Simulation summary

Formula  Case  Theory  Remark  Binding energy E<sub>b</sub> of the ruthenium 3d5/2 level with respect to the Fermi energy after calibration to one experimental line [eV]  Ru 3d5/2 binding energy shift relative to the substrate peak [eV]
clean Ru(0001)  surface Ru atom (bonded to 9 Ru, and to S of the adsorbate; 0.1 Å above the adsorbate-free surface's top heavy atom; one of 2 alike) beside intact adsorbed EtSH, coverage = 0.99/nm2  RPBE ΔSCF on r²SCAN+rVV10 geometries  its lab check passed, but had no case like this; at best metastable, as a reacted form is lower  279.77  -0.23